{"compound": "cubic Sr3SnTe4", "space_group": "Pm-3m, cubic", "method": "DFT (PBEsol)", "remark": "doubtful: the cell and its end members may not have kept one structure", "energy of mixing from SnTe and SrTe in the Fm-3m structure [meV/atom]": 31.29}